According to r2SCAN+rVV10, a surface Si atom (bonded to 4 O, and to O of the adsorbate; 1.4 Å below the adsorbate-free surface's top heavy atom) beside intact adsorbed RuO4 on dried amorphous SiO2, with strained, exposed Si and 1.4 free OH per nm² (coverage 0.69 per nm²) (remark: one small patch, and a learned potential made the glass; the surface is metastable, as it has a lower form) has a shortest bond length Si-O of 1.66 Å, a longest bond length Si-O of 1.94 Å and a bond length Si-O (to the adsorbate) of 1.75 Å.